Task: estimate the r2SCAN+rVV10 result for the tetragonal (P42/nmc) phase of ZrO₂ doped with Ca on 3.12% of cation sites, with 1.56% of the O sites vacant for charge compensation (clamped to the polar phase's (001) plane at -2% biaxial strain, in its own lowest orientation, one quasi-random Zr31CaO63 cell).
Answer: average effective coordination number of Ca 6.8, average length of bonds to Ca 2.297 Å, average effective coordination number of Zr 6.8, average length of bonds to Zr 2.148 Å, average effective coordination number of O 3.5 and average length of bonds to O 2.151 Å

Task: estimate the r2SCAN+rVV10 result for the polar Pca2₁ phase of HfO₂ with 3.12 cat.% Ca and compensating vacancies on 1.56% of O sites ((001) film at 0% biaxial strain, one quasi-random Hf31CaO63 cell).
Answer: average effective coordination number of Ca 5.9, average length of bonds to Ca 2.292 Å, average effective coordination number of Hf 6.7, average length of bonds to Hf 2.128 Å, average effective coordination number of O 3.4 and average length of bonds to O 2.130 Å

Q: What does r2SCAN+rVV10 give for Ca-doped m-Hf₀.₅Zr₀.₅O₂ (P21/c), 3.12 cat% Ca, with 1.56% compensating O vacancies (clamped to the polar phase's (111) plane at +3% biaxial strain, in its own lowest orientation, one quasi-random Zr16Hf15CaO63 cell)?
A: The average effective coordination number of Ca is 5.9, the average length of bonds to Ca is 2.288 Å, the average effective coordination number of Hf is 6.6, the average length of bonds to Hf is 2.128 Å, the average effective coordination number of Zr is 6.6 and the average length of bonds to Zr is 2.141 Å.